K3NaH4S4 (P1) by evGW0@r²SCAN => computed band gap 6.1 eV
Bi3SbSe8 (P1) by r²SCANh => computed band gap 1.2 eV
GaKSe$_{2}$ (C2/c, #15) by GGA-PBEsol => computed band gap 2.3 eV
AlCuMg$_{2}$ (0001) (P6$_{3}$/mmc, #194), slab thickness = 12.6 Å by vdW-DF => computed band gap 0.0 eV
ScZrRuIr (F-43m) by HSE06 hybrid DFT => computed band gap 0.0 eV
VScO$_{3}$ (10$\bar{1}$1) (R$\bar{3}$, #148), slab thickness = 8.5 Å by DFT-LDA => computed band gap 0.0 eV
In$_{2}$PSb (100) (C2, #5), slab thickness = 4.4 Å by HSEsol (remark: doubtful: the k-mesh, or the interpolation on it, may be too coarse) => computed band gap 2.2 eV
W$_{2}$SrBaO$_{8}$ (100) (I$\bar{4}$m2, #119), slab thickness = 7.8 Å by r²SCAN+rVV10 => computed band gap 5.2 eV
AlCrF$_{6}$ (11$\bar{2}$0) (R$\bar{3}$, #148), slab thickness = 12.4 Å by HSE06 hybrid DFT => computed band gap 4.4 eV
SrAu3Si2 (C2/m), (100) surface, 21.9 Å film by WC => computed band gap 0.0 eV
La2AgCu (Pmn21), (010) surface, 22.4 Å film by HSE12 => computed band gap 0.0 eV
MnWVTi (F$\bar{4}$3m, #216) by HSE06 hybrid DFT => computed band gap 0.0 eV